| Formula | Case | Theory | Remark | Result |
|---|---|---|---|---|
| hydroxylated bixbyite In₂O₃(111) (3.4 bridging OH nm⁻²) | etch step *In + *OH + HF(g) → *In-F + H2O(g) (HF turning OH into H2O), simulation box with 1.78 nm² in-plane area | RPBE//r²SCAN+rVV10 | not checked against measurements; a higher saddle may lie on the way; includes a rearrangement after desorption; no saddle was found; the barrier from the intact adsorbed state is unknown | overall energy barrier (largest increase from any state to a subsequent one, including desorption) 0.28 eV |
| fluorinated β-Ga2O3(010), with 11.6 F per nm² | ligand transfer F* + AlCl(CH3)2 → Cl* + AlF(CH3)2, which hands Cl to a top Ga atom (originally bonded to 3 F and 2 O), 1.37 nm² cell | HSE06-D3(BJ)//r²SCAN+rVV10 | r2SCAN+rVV10 missed its lab check on barriers; a higher saddle may lie on the way; a lower path may exist; a more strongly bound state lies off this path; the ligand ends on another atom; the surface is metastable, as it has a lower form | overall barrier including desorption (largest rise from any state to a later one) 1.68 eV |